compound & space group & case & functional & remark & result \\
\hline
Cs$_{2}$GeAs$_{2}$ & Ibam, No. 72 & neutral Cs vacancy defect, 30-site supercell & WC & - & computed widest gap near the Fermi level 0.837 eV; computed gap between filled and empty levels 0.000 eV \\
AgInGeS4 & I-4 & Sn substituting for In, 1 in 5 & PBEsol & doubtful: the k-mesh, or the interpolation on it, may be too coarse & net spin moment of the cell 0.926 μB \\
SnInAuZr & Pmmm, No. 47 & neutral Zr antisite on the Au site, 32-site supercell & HSE06 & - & density of states within about 0.4 eV of the Fermi level 0.383 states/eV per atom \\
Ni$_{3}$Pt$_{2}$Co$_{2}$ & C2/m, No. 12 & (100) surface plane, 8.0 Å thick film & HSE06 & - & density of states within about 0.2 eV of the Fermi level 0.314 states/eV per atom; spin polarisation near the Fermi level -21.56 %; largest spin moment on one atom 2.396 μB \\